First-principles data

the gas-phase reaction Hf(NHtBu)(NMe2)3 → Hf(NMe2)3 + NHtBu | a collision-limit estimate on PBE0-D3(BJ) (remark: not checked against measurements) | log10 of the upper limit to the high-pressure-limit rate constant (s⁻¹) at 200 °C -25.0 | log10 of the upper limit to the high-pressure-limit rate constant (s⁻¹) at 300 °C -17.1 | log10 of the upper limit to the high-pressure-limit rate constant (s⁻¹) at 400 °C -11.5
gas-phase reaction SiF3(OH) → SiF3 + OH | a collision-limit estimate on ωB97M(2)//PBE0-D3(BJ) (remark: not checked against measurements) | log10 of the upper limit to the high-pressure-limit rate constant (s⁻¹) at 200 °C -45.9 | log10 of the upper limit to the high-pressure-limit rate constant (s⁻¹) at 300 °C -34.8 | log10 of the upper limit to the high-pressure-limit rate constant (s⁻¹) at 400 °C -27.0
gas-phase reaction MnCp(CO)2(CNMe) → MnCp(CO)(CNMe) + CO, CNMe: methyl isocyanide | a collision-limit estimate on PBE0-D3(BJ) (remark: not checked against measurements) | log10 of the upper limit to the high-pressure-limit rate constant (s⁻¹) at 200 °C -1.2 | log10 of the upper limit to the high-pressure-limit rate constant (s⁻¹) at 300 °C 2.4 | log10 of the upper limit to the high-pressure-limit rate constant (s⁻¹) at 400 °C 5.0
gas-phase reaction AsH2(OH) → AsH2 + OH | a collision-limit estimate on r2SCAN-D4//PBE0-D3(BJ) (remark: not checked against measurements) | log10 of the upper limit to the high-pressure-limit rate constant (s⁻¹) at 200 °C -16.5 | log10 of the upper limit to the high-pressure-limit rate constant (s⁻¹) at 300 °C -10.5 | log10 of the upper limit to the high-pressure-limit rate constant (s⁻¹) at 400 °C -6.4